Crystal, Space group, Theory, Magnetization M [μ_B/atom]
CoCrTe2, P21/c, r2SCAN+rVV10, 0.00
fluorite neptunia, -, r2SCAN, 1.00
Ac2CoMnO6, Fm-3m, r2SCAN+U, 0.60
KEu(SO4)2·H2O, P21/c, r2SCAN, 0.40
TlU2O6, Imma, r2SCAN+U, 0.00
Cs3CeAc2Te6, C2/m, r2SCAN+rVV10, 0.08
Zr4FePt, P4/mcc, r2SCAN, 0.27
KGdCu2F8, I422, r2SCAN+U, 0.00
YCr(PO4)2, P-3m1, r2SCAN+U, 0.00
Ba2V3O8(OH), P21/m, r2SCAN+U, 0.00
Na3OsO5, P3121, r2SCAN, 0.00
Mn2NiPt5, Pbam, r2SCAN, 1.26
Rb2Cr2NpS6, C2/m, r2SCAN, 0.00
YSc3, Cmcm, r2SCAN, 0.68
CrRuP, Pnma, r2SCAN, 0.00
ReP2O7, P-1, r2SCAN, 0.00